Computed values

1. AlZr₂ (space group I4/mcm), under uniaxial strain of +1.5% in the [100] direction: DFT-PBEsol (remark: without LO-TO splitting) highest zone-center phonon 391 cm⁻¹
2. CuKO (space group I4/mmm): DFT-HSE06 (remark: without LO-TO splitting) highest zone-center phonon 598 cm⁻¹
3. Zn₂HgTe₃ (space group P3m1), +1.2% shear deformation between [11̄00] and [112̄0]: DFT-HSE06 (remark: without LO-TO splitting) highest zone-center phonon 184 cm⁻¹
4. BiCr₂AgBr₈ (space group I422): DFT-HSE06 (remark: not the ground state; without LO-TO splitting) highest zone-center phonon 244 cm⁻¹
5. LaYBi2 (space group R-3m): DFT-r2SCAN (remark: without LO-TO splitting) highest zone-center phonon 159 cm⁻¹
6. AuPdHf₂ (space group Fm3̄m): DFT-PBEsol (remark: without LO-TO splitting) highest zone-center phonon 123 cm⁻¹
7. Zn₃Se₂Te (space group C222): DFT-PBEsol (remark: without LO-TO splitting) highest zone-center phonon 218 cm⁻¹
8. SnSrSc₂O₆ (space group R3): SevenNet-0 (machine-learned potential) (remark: without LO-TO splitting) highest zone-center phonon 639 cm⁻¹